Q: What does PBE give for a 2D sheet of MoSeTe (remark: doubtful)?
A: The ionization energy is 4.14 eV.

Task: estimate the PW91 result for a sheet of ScTeCl (on the lattice of GaTeCl).
Answer: ionization energy 7.20 eV

Q: What does LDA give for a 2D sheet of PtSSe?
A: The ionization energy is 6.06 eV.

Task: estimate the PBE0@PBE result for a 2D sheet of BiOI (bismuth oxyiodide).
Answer: ionization energy 7.22 eV

Q: What does r2SCAN give for a sheet of BiIn3Se3Te3 (remark: doubtful)?
A: The ionization energy is 5.80 eV.

Q: What does PBE+D3 give for a 2D sheet of Ge2CO2 (both in-plane lattice constants changed by +1.5%)?
A: The ionization energy is 7.80 eV.

Task: estimate the r2SCAN result for a 2D sheet of ordered Hf0.5Ti0.5S2 (lattice fixed to that of HfTiSe4).
Answer: ionization energy 6.73 eV

Task: estimate the PBEsol result for a 2D sheet of CeOS (remark: doubtful: the smearing may have much effect on the result).
Answer: ionization energy 6.10 eV

Task: estimate the HSE06 result for a 2D sheet of ordered In0.75Ga0.25Te (both in-plane lattice constants changed by -1.5%).
Answer: ionization energy 5.92 eV

Q: What does HSEsol give for a 2D sheet of Zr3S5Te (remark: doubtful: the step to a band edge, which was taken from another method's bands, may not hold here)?
A: The ionization energy is 5.52 eV.

Task: estimate the r2SCAN+rVV10 result for a 2D sheet of Mo3S4Se2 (remark: doubtful).
Answer: ionization energy 5.67 eV

Task: estimate the PBE result for a sheet of Hf2Se3S (+0.8% uniaxial strain along a shortest lattice vector).
Answer: ionization energy 5.71 eV

Q: What does HSE06@PBE give for a 2D sheet of MoTe2 (molybdenum ditelluride)?
A: The ionization energy is 4.94 eV.

Task: estimate the rSCAN result for a 2D sheet of hafnium platinum sulfide HfPtS4 (both in-plane lattice constants changed by +1%).
Answer: ionization energy 6.59 eV

Q: What does r2SCAN give for a 2D sheet of GeSb2Te4 (GST124) (remark: doubtful)?
A: The ionization energy is 4.68 eV.

Q: What does PBE give for a 2D sheet of ordered W0.5Mo0.5O3 (remark: doubtful)?
A: The ionization energy is 8.04 eV.